Q: What does rev-vdW-DF2//r2SCAN+rVV10 give for the reaction Hf(NMe2)3* + F* + Ga(NMe2)3(g) → Hf(NMe2)4* + GaF(NMe2)2(g) at a top Hf atom (originally bonded to 5 F and 1 O) on a-HfO₂ with an areal fluorine density of 6.7×10¹⁴ cm⁻² (1.19 nm^2 surface supercell) (remark: not checked against measurements; a state may be metastable; one patch of a glass that a learned potential made; the surface is metastable, as it has a lower form)?
A: The reaction energy of ligand uptake is 1.42 eV.